First-principles data

According to DFT-LDA, NaBaAgSnTeS3 (P1, triclinic) (remark: doubtful: it includes the strain energy of another functional's geometry) has a mixing energy relative to NaBaAgSnS4 and NaBaAgSnTe4 in the I-4 structure of 18.03 meV/atom.
According to SCAN, NaBaAgSnTe2S2 (C2) (remark: doubtful: it includes the strain energy of another functional's geometry) has a mixing energy relative to NaBaAgSnS4 and NaBaAgSnTe4 in the I-4 structure of 14.67 meV/atom.